Computed values

H interstitial near the amorphous La2O3/amorphous SiO2 interface, inside the amorphous La2O3 film, 1.6 Å off interface 2, +1 state bonded to 1 lanthanum and 1 oxygen, -1 state bonded to 4 lanthanum | HISS (remark: one site in one model; a metastable level in HSE06; includes a wider rearrangement of the stack; the H stays a proton, with its electrons on the stack's own atoms; not converged with the cell's size; its depth differs with its charge; the same calculation in HSE06 missed its lab check) | thermodynamic transition level ε(0/-1) relative to the valence band maximum of amorphous La2O3: 2.75 eV